Computed values

Task: estimate the r²SCAN + spin-orbit coupling result for Pa$_2$PoO$_7$ (R$\bar{3}$m, no. 166).
Answer: SOC-induced valence-band spin splitting 0.00 meV, valence-band spin-splitting constant 0.00 eV Å, conduction-band spin splitting 0.00 meV and spin-splitting parameter α of the conduction band 0.00 eV Å